r²SCAN predicts that SrPtBe (space group P2$_{1}$3) has an E$_{form}$ of -0.64 eV per atom. HSE predicts that InS$_{3}$ (space group C2) has an E$_{form}$ of -0.33 eV per atom. r²SCAN gives AcBO$_{3}$ (space group P6$_{3}$mc) an E$_{form}$ of -3.30 eV per atom. r²SCAN gives LaSnO$_{2}$Cl (space group I4mm) an E$_{form}$ of -2.59 eV per atom. r²SCAN gives Ba$_{4}$Ti$_{3}$Si$_{3}$O$_{16}$ (space group Pc) an E$_{form}$ of -3.30 eV per atom. r2SCAN+rVV10 predicts that SrMg$_{2}$Cl$_{6}$ (space group P-31m) has an E$_{form}$ of -2.45 eV per atom. r²SCAN predicts that YPaPt$_{4}$ (space group I4mm) has an E$_{form}$ of -1.20 eV per atom. r²SCAN gives Zn$_{2}$GeO$_{4}$ (space group Pbam) an E$_{form}$ of -1.67 eV per atom. r²SCAN predicts that YThH$_{4}$ (space group P4/mmm) has an E$_{form}$ of -0.69 eV per atom. r²SCAN predicts that AcHfO$_{3}$ (space group Pm-3m) has an E$_{form}$ of -3.37 eV per atom. r2SCAN+rVV10 predicts that BiAlF$_{6}$ (space group R-3) has an E$_{form}$ of -3.22 eV per atom. r²SCAN gives Na3TiOF5 (space group P21) an E$_{form}$ of -3.24 eV per atom.